Computed values

The neutral O vacancy (V_O) (site 2 of 2) in monoclinic LiCO₂ in P2₁/c (32-atom cell, from the pure elements) was studied in HSE06 (remark: doubtful: it includes the strain energy of another functional's geometry), where its E_form equals 5.34 eV.